{"formula": "YPtIn5", "sg": "P4/mmm", "xc": "DFT (r2SCAN)", "rigidity modulus [GPa]": 29, "Young's modulus of elasticity [GPa]": 78}
{"formula": "monoclinic V3Si2O8", "sg": "Pc", "xc": "r2SCAN+U", "rigidity modulus [GPa]": 99, "Young's modulus of elasticity [GPa]": 252}
{"formula": "Li3Pd3Be2", "sg": "P4mm", "xc": "DFT (r2SCAN)", "rigidity modulus [GPa]": 30, "Young's modulus of elasticity [GPa]": 74}
{"formula": "Heusler InNi2Mg", "xc": "DFT (r2SCAN)", "rigidity modulus [GPa]": 45, "Young's modulus of elasticity [GPa]": 119}
{"formula": "cubic Ga5Bi3O12", "sg": "Ia-3d", "xc": "DFT (r2SCAN)", "rigidity modulus [GPa]": 72, "Young's modulus of elasticity [GPa]": 188}
{"formula": "rhombohedral ZnNiSr2", "sg": "R3m", "xc": "r2SCAN+rVV10", "rigidity modulus [GPa]": 11, "Young's modulus of elasticity [GPa]": 28}
{"formula": "cubic Co2FeMn", "sg": "Fm-3m", "xc": "DFT (r2SCAN)", "rigidity modulus [GPa]": 123, "Young's modulus of elasticity [GPa]": 306}
{"formula": "Y3Rh", "sg": "Pnma", "case": "no spin", "xc": "DFT (r2SCAN)", "rigidity modulus [GPa]": 13.2, "Young's modulus of elasticity [GPa]": 36.8}
{"formula": "orthorhombic TiGd2O5", "sg": "Pnma", "xc": "r2SCAN+rVV10", "rigidity modulus [GPa]": 67, "Young's modulus of elasticity [GPa]": 174}
{"formula": "rhombohedral TiMnBa2O6", "sg": "R-3m", "xc": "DFT (r2SCAN)", "rigidity modulus [GPa]": 79, "Young's modulus of elasticity [GPa]": 201}
{"formula": "Al31RhO48", "sg": "R3", "xc": "DFT (r2SCAN)", "rigidity modulus [GPa]": 160, "Young's modulus of elasticity [GPa]": 398}
{"formula": "hexagonal NbInS2", "sg": "P-6m2", "xc": "r2SCAN+rVV10", "rigidity modulus [GPa]": 35, "Young's modulus of elasticity [GPa]": 87}